Crystal & Symmetry & System & Method & Remark & Highest zone-center phonon frequency [cm-1] \\
\hline
Ba2HfZrO6 & P4/mmm & -2.4% biaxial strain in the (001) plane & r²SCAN & without LO-TO splitting & 871 \\
cubic Hf3 In1 N1 & Pm-3m, No. 221 & - & PET-OMat-S (machine-learned potential) & without LO-TO splitting & 479 \\
rhombohedral O12 Ti6 W1 & R-3, No. 148 & - & GGA-PBEsol & without LO-TO splitting & 616 \\
Cs2HgSnS4 & C2 & - & PET-OMat-S (machine-learned potential) & without LO-TO splitting & 341 \\